DFT results

| Crystal | Symmetry | Case | Functional | Remark | Result | measured |
|---|---|---|---|---|---|---|
| Au2Ag2Ga | P4/mbm | -3% uniaxial strain along [110], other dimensions held | r2SCAN meta-GGA | - | power reflection coefficient at 589 nm 82.35 %; refractive index n (λ = 589 nm) 0.923; k at 589 nm 4.149; refractive index n (λ = 193 nm) 1.155; k at 193 nm 1.424 | - |
| Cu3KLiNaP2 | R3m, #160 | - | SOGGA11-X | doubtful | power reflection coefficient at 589 nm 23.67 %; k at 589 nm 0.000 | - |
| O6Sn2W | P4_2/mnm, #136 | - | DFT (PBEsol) | doubtful: two programs disagree under PBEsol | power reflection coefficient at 589 nm 25.61 % | - |
| Ba2O6TaTi | Fm-3m, #225 | - | LAK | - | power reflection coefficient at 589 nm 5.115 %; refractive index n (λ = 589 nm) 1.571; k at 589 nm 0.111; refractive index n (λ = 193 nm) 2.175; k at 193 nm 1.131 | - |
| CoFe3N4 | P-43m, #215 | - | AM05 | - | power reflection coefficient at 589 nm 69.05 %; refractive index n (λ = 589 nm) 2.724; k at 589 nm 4.620; refractive index n (λ = 193 nm) 1.121; k at 193 nm 1.649 | - |
| Al4As3Bi3Ga2 | P3m1, #156 | - | DFT (PBEsol) | - | power reflection coefficient at 589 nm 42.70 %; refractive index n (λ = 589 nm) 4.275; k at 589 nm 1.420; refractive index n (λ = 193 nm) 0.849; k at 193 nm 2.253 | - |
| ZrTi3Co2Ge2 | Pm | - | DFT (PBEsol) | - | power reflection coefficient at 589 nm 56.83 %; refractive index n (λ = 589 nm) 3.429; refractive index n (λ = 193 nm) 1.637; k at 193 nm 2.220 | - |
| ferberite (FeO4W) | - | biaxial ε∥ = +2.25%, (001) plane | SCAN | - | power reflection coefficient at 589 nm 14.83 %; refractive index n (λ = 589 nm) 2.237; k at 589 nm 0.166; refractive index n (λ = 193 nm) 1.799; k at 193 nm 1.129 | unstrained FeO4W (ferberite, P2/c): refractive index = 2.4 (at 671 nm) |
| BiFNiPb | P4/nmm, #129 | ε_[001] = -0.75%, uniaxial | r2SCAN meta-GGA | - | power reflection coefficient at 589 nm 46.57 %; refractive index n (λ = 589 nm) 3.095; k at 589 nm 2.530; refractive index n (λ = 193 nm) 1.023; k at 193 nm 1.827 | - |
| Au3Mo | Pmmn, #59 | - | DFT (PBEsol) | - | power reflection coefficient at 589 nm 50.91 %; k at 589 nm 2.873 | - |
| InLuSr2Te4 | P2/m, #10 | - | v2-sregTM | - | power reflection coefficient at 589 nm 32.11 %; refractive index n (λ = 589 nm) 3.494; k at 589 nm 0.623; refractive index n (λ = 193 nm) 0.993; k at 193 nm 1.918 | - |
| CoNi4Si3Y2 | P-4m2, #115 | ε_[100] = +2%, uniaxial | r2SCAN meta-GGA | - | power reflection coefficient at 589 nm 55.97 %; refractive index n (λ = 589 nm) 2.538; k at 589 nm 3.247; refractive index n (λ = 193 nm) 1.816; k at 193 nm 1.778 | - |
| Pt2Si3 | P6_3/mmc, #194 | ε_[11-20] = +1%, uniaxial | r2SCAN meta-GGA | - | power reflection coefficient at 589 nm 44.52 %; refractive index n (λ = 589 nm) 2.693; k at 589 nm 2.404; k at 193 nm 1.883 | - |
| NiSi2P3 | Cm | - | r2SCAN meta-GGA | - | power reflection coefficient at 589 nm 35.51 %; refractive index n (λ = 589 nm) 3.319; k at 589 nm 1.390; refractive index n (λ = 193 nm) 1.774; k at 193 nm 2.605 | - |
| Nb | - | +1.6% (110) biaxial strain, out-of-plane dimension fixed | rev-vdW-DF2 | - | power reflection coefficient at 589 nm 55.43 %; refractive index n (λ = 589 nm) 3.361; k at 589 nm 3.338; refractive index n (λ = 193 nm) 0.644; k at 193 nm 2.591 | unstrained Nb (Im-3m): refractive index = 2.82 (at 633 nm) |
| CdCu2S4Sn | Pmm2, #25 | - | r2SCAN meta-GGA | - | power reflection coefficient at 589 nm 22.05 %; refractive index n (λ = 589 nm) 2.483; k at 589 nm 0.782; refractive index n (λ = 193 nm) 2.258; k at 193 nm 1.511 | - |
| TiNb2S2Se4 | P3m1 | - | rMS-RPBEl | - | power reflection coefficient at 589 nm 29.90 %; refractive index n (λ = 589 nm) 3.313; k at 589 nm 0.550; refractive index n (λ = 193 nm) 1.408; k at 193 nm 2.050 | - |
| Ge3Y4 | I-43d, #220 | under 1.5 GPa | DFT (PBEsol) | - | power reflection coefficient at 589 nm 48.52 %; refractive index n (λ = 589 nm) 2.695; k at 589 nm 2.700; refractive index n (λ = 193 nm) 1.535; k at 193 nm 2.452 | - |
| MgBi2O6 | P42/mnm | +2% biaxial strain in the (001) plane, other dimensions held | rMS-RPBEl | - | power reflection coefficient at 589 nm 21.20 %; refractive index n (λ = 589 nm) 2.557; k at 589 nm 0.572; refractive index n (λ = 193 nm) 2.051; k at 193 nm 0.639 | - |
| LiPd2Sc | Fm-3m, #225 | - | r2SCAN meta-GGA | - | power reflection coefficient at 589 nm 52.58 %; refractive index n (λ = 589 nm) 2.039; k at 589 nm 2.822; refractive index n (λ = 193 nm) 1.088; k at 193 nm 1.984 | - |
| Cl3Ge | R-3, #148 | under 4 GPa | evGW0@r²SCAN | doubtful: the result may owe much to the strain of another method's geometry | power reflection coefficient at 589 nm 8.133 %; refractive index n (λ = 589 nm) 1.798; refractive index n (λ = 193 nm) 2.149; k at 193 nm 0.000 | - |
| Ga3InNSb3 | P3m1, #156 | - | r²SCAN-L | - | power reflection coefficient at 589 nm 38.72 %; refractive index n (λ = 589 nm) 4.069; k at 589 nm 0.931; refractive index n (λ = 193 nm) 0.978; k at 193 nm 2.159 | - |
| CoGa2Hf6 | P-62m, #189 | - | r2SCAN meta-GGA | - | power reflection coefficient at 589 nm 47.09 %; refractive index n (λ = 589 nm) 3.271; refractive index n (λ = 193 nm) 1.711 | - |
| Ge2N4Si | I-42d, #122 | - | G0W0+BSE | - | power reflection coefficient at 589 nm 14.43 %; refractive index n (λ = 589 nm) 2.225 | - |
| Cd3SeTe2 | I4/mmm, #139 | - | r2SCAN meta-GGA | - | power reflection coefficient at 589 nm 35.42 %; refractive index n (λ = 589 nm) 3.836; k at 589 nm 0.611; refractive index n (λ = 193 nm) 1.102; k at 193 nm 1.585 | - |
| Al3LaPd2RhY2 | Amm2, #38 | lattice parameters set to LaY2RhPd2Sn3 values | r2SCAN meta-GGA | - | power reflection coefficient at 589 nm 49.95 %; refractive index n (λ = 589 nm) 2.500; k at 589 nm 2.780; refractive index n (λ = 193 nm) 1.150; k at 193 nm 1.639 | - |
| TaP | Cmcm | -2% biaxial strain in the (001) plane | DFT (PBEsol) | - | power reflection coefficient at 589 nm 53.89 %; refractive index n (λ = 589 nm) 3.635; k at 589 nm 3.170; refractive index n (λ = 193 nm) 2.350; k at 193 nm 2.620 | - |
| O6Pb2SnZr | P4/mmm, #123 | - | G0W0+BSE | - | power reflection coefficient at 589 nm 20.80 %; refractive index n (λ = 589 nm) 2.677 | - |
| Al2CdGeO6 | P-3m1, #164 | - | SOGGA | - | power reflection coefficient at 589 nm 10.84 %; refractive index n (λ = 589 nm) 1.980; k at 589 nm 0.052; refractive index n (λ = 193 nm) 2.151; k at 193 nm 0.546 | - |
| InN2Ti6Tl | P4/mmm, #123 | - | DFT (PBEsol) | - | power reflection coefficient at 589 nm 55.11 %; refractive index n (λ = 589 nm) 4.796; refractive index n (λ = 193 nm) 1.341; k at 193 nm 2.342 | - |
| Ge2MoSi4Ta2 | C2, #5 | under 6 GPa | LAK | - | power reflection coefficient at 589 nm 51.12 %; refractive index n (λ = 589 nm) 4.971; k at 589 nm 2.243; refractive index n (λ = 193 nm) 2.274; k at 193 nm 3.345 | - |
| Zr3Pd3Al2Ga | Amm2 | - | DFT (PBEsol) | - | power reflection coefficient at 589 nm 59.01 %; refractive index n (λ = 589 nm) 3.446; k at 589 nm 3.722; refractive index n (λ = 193 nm) 1.351; k at 193 nm 2.057 | - |